Crystal	Symmetry	System	Functional	Remark	Surface energy [J/m²]
(120)-oriented Cu7AuGa8O16 surface	C2/m, monoclinic	-	DFT-r2SCAN	-	0.85
(110)-oriented Ag2InBO4 surface	I-4, tetragonal	-	DFT-r2SCAN	-	0.86
(100)-oriented Cs2AsTe3 surface	P21/c, monoclinic	-	r2SCAN+rVV10	-	0.27
BaLa2Sc2O7	I4/mmm	(100) surface	DFT-r2SCAN	-	1.10
Ag2Al2Se3S	C2	(001) surface	DFT-r2SCAN	-	0.44
(11-22)-oriented pentaniobium trisilicide surface	P63/mcm, hexagonal	-	DFT-PBEsol	-	2.31
(130)-oriented Zn5SeS4 surface	I-4, tetragonal	-	DFT-r2SCAN	-	0.70
(310)-oriented Ti4CO surface	I41md, tetragonal	-	DFT-r2SCAN	-	2.39
(213)-oriented tetragonal mercury monoxide surface	-	-	DFT-r2SCAN	perhaps lowered by a distortion	0.41
(11-2)-oriented ScTi2O5 surface	C2/c, monoclinic	-	DFT-r2SCAN	-	1.20
Sr2CaAlO4F	Fmmm	(111) surface	DFT-r2SCAN	-	0.94
(011)-oriented rhodium monosilicide surface	P21/c, monoclinic	-	DFT-r2SCAN	-	1.68
Sr5Sn2N6	C2/c	(010) surface	DFT-r2SCAN	-	0.83
(112)-oriented Sr3AlHO4 surface	I4/mcm, tetragonal	-	DFT-r2SCAN	-	0.98
Zn7In8Al8SnO32	Fmm2	(111) surface	DFT-r2SCAN	-	1.16
(001)-oriented orthorhombic LuFeO3 surface	-	-	DFT-r2SCAN	-	1.49